Calculated properties

EuReBC (Pmmn, orthorhombic) was studied in PBE+U, where its net spin moment equals 1.74 μ_B/atom.

Fe3Co3Ni2 (Pmmm) (at 4 GPa) was studied in PBEsol, where its net spin moment equals 1.65 μ_B/atom.

Mn2PBr (Cm) (+1% uniaxial strain along [100]) was studied in PBEsol, where its net spin moment equals 0.00 μ_B/atom.

Experiment gives GdRu2 (C14, P63/mmc) a saturation moment per atom of 2.12 μB. Within LDA, GdRu2 (Fd-3m) is found to have a net spin moment of 2.26 μ_B/atom.

MnTiO₃-II (at 8 GPa) was studied in TPSS, where its net spin moment equals 0.00 μ_B/atom.

Within PBE, Mn₂AlO₄ (Imma, orthorhombic) (+0.5% biaxial strain in the (001) plane) is found to have a net spin moment of 0.00 μ_B/atom.

HfVN2 (P4/mmm) was studied in PBE (remark: doubtful), where its net spin moment equals 0.32 μ_B/atom.

Within AM05, CoNiCu (I4mm, tetragonal) is found to have a net spin moment of 0.72 μ_B/atom.

Within AM05, K₂RhF₆ (P3̄m1, trigonal) is found to have a net spin moment of 0.11 μ_B/atom.

V₃WS₄Se₄ (P6̄m2, hexagonal) was studied in HSE06, where its net spin moment equals 0.25 μ_B/atom.

Gd₂Cu₆As₂P₃ (I4/mmm, tetragonal) was studied in PBE+U, where its net spin moment equals 1.09 μ_B/atom.

Within HSE03, SmS (Fm-3m) is found to have a net spin moment of 2.99 μ_B/atom.

Within PBE, V₂CN (P3̄m1, trigonal) (spins ferromagnetic) is found to have a net spin moment of 0.15 μ_B/atom.

Within BLYP, ScMnCo (Imma, orthorhombic) (+3.38% shear strain between [010] and [001]) (remark: not the ground state) is found to have a net spin moment of 0.40 μ_B/atom.

As measured, LaCoO3 (phase not stated) has a saturation moment per atom of 0.12 μB (10 K, tensile-strained epitaxial film on LSAT(110), magnetization curve). Within PBE, cubic LaCoO₃ (Pm3̄m, cubic) (at 1.5 GPa) is found to have a net spin moment of 0.27 μ_B/atom.

Within r2SCAN, Pb₂HfRuO₆ (I4mm, tetragonal) is found to have a net spin moment of 0.20 μ_B/atom.

Ru₂Co₃Ni₃ (P4mm, tetragonal) was studied in r2SCAN, where its net spin moment equals 1.31 μ_B/atom.

Experiment gives CrBr3 (R-3) a saturation moment per atom of 0.75 μB (extrapolated to 0 K). Within r2SCAN+rVV10, CrBr3 (R-3) is found to have a net spin moment of 0.75 μ_B/atom.

Within PBE+U, Li₆Mn₂CoO₆ (C2/c, monoclinic) is found to have a net spin moment of 0.00 μ_B/atom.

Within PBE, Li₂NiZrO₄ (C2/m, monoclinic) (-1.6% uniaxial strain along [010]) is found to have a net spin moment of 0.25 μ_B/atom.

Within LDA, SbRuFe₂O₆ (R3, rhombohedral) is found to have a net spin moment of 0.09 μ_B/atom.

Na3BiCr2O6 (C2/m) was studied in PBE+U, where its net spin moment equals 0.50 μ_B/atom.

Within r2SCAN, MnSO4 (Cmcm) (spins alternating (001) planes) is found to have a net spin moment of 0.00 μ_B/atom.

Within PBE, SrScFeMnO₆ (R3, rhombohedral) is found to have a net spin moment of 0.80 μ_B/atom.